{"formula": "O-deficient site (V_O) with added H close to the a-ZrO2/a-SiO2 interface", "case": "1.2 Å from interface 1 on the amorphous ZrO2 side", "xc": "TASK", "remark": "one site in one model; shallow levels aren't counted; the passivant doesn't stay bonded at the defect; includes a wider rearrangement of the stack; its depth differs with its charge", "most stable defect charge state with the Fermi energy at the amorphous ZrO2 valence-band edge [e]": 3, "defect charge state with the Fermi level at the conduction band edge of amorphous ZrO2 [e]": 1}